DFT results

- single adatom of Fe at a step of type A (square microfacet) on Au(111): RPBE (remark: the same calculation in r2SCAN+rVV10 missed its lab check on metal adatoms; the adatom is metastable, as it's lower once it enters or rearranges the surface) E_ads at the step foot (vs. free atom, negative = bound) -3.116 eV
- individual Pt adatom at the Ru(0001) B-step with triangular microfacets: r²SCAN+rVV10 (remark: this method missed its lab check on metal adatoms; the slab's magnetism may be an artefact) E_ads at the step foot (vs. free atom, negative = bound) -6.357 eV
- a single Al adatom at a close-packed step of Ta(110): PBEsol (remark: the same calculation in r2SCAN+rVV10 missed its lab check on metal adatoms) E_ads at the step foot (vs. free atom, negative = bound) -4.720 eV
- single Ni atom adsorbed at a close-packed step of Ir(100): RPBE (remark: the same calculation in r2SCAN+rVV10 missed its lab check on metal adatoms; functionals disagree on its spin) E_ads at the step foot (vs. free atom, negative = bound) -4.461 eV
- Al/Al(111), single adatom at an A-type step with alternating Al and Ag edge atoms: PBEsol (remark: the same calculation in r2SCAN+rVV10 missed its lab check on metal adatoms; the adatom is metastable, as it's lower once it enters or rearranges the surface; the added element's arrangement is assumed) E_ads at the step foot (vs. free atom, negative = bound) -3.635 eV
- a single Pt adatom at an A step (with a square microfacet) of Ag(111): RPBE (remark: the same calculation in r2SCAN+rVV10 missed its lab check on metal adatoms; the adatom is metastable, as it's lower once it enters or rearranges the surface) E_ads at the step foot (vs. free atom, negative = bound) -4.027 eV